First-principles data

Task: estimate the r2SCAN meta-GGA result for Si-site Sb (site 1 of 2) in MoSi7C8 [I-4m2, #119] (1/14 substitution).
Answer: lattice constant a 6.319 Å, length of lattice vector c 8.922 Å, average bond length at the dopant site (4 nearest neighbors) 2.091 Å and relative change in volume per atom 2.732 %

Q: What does vdW-DF-cx give for a CaNi2Cu4(101) slab [I4/mmm, #139] (slab thickness = 7.6 Å) (remark: doubtful: it includes the strain energy of another functional's geometry)?
A: The E_surf is 2.12 J/m².

Q: What does MACE-MPA-0 (machine-learned potential) give for MgAl2SnO6 [R3, #146]?
A: The cell volume per atom is 10.1 A^3/atom.

Task: estimate the HSE06 hybrid DFT result for Sr4MgZnSb4 [Cm, #8].
Answer: computed band gap 1.18 eV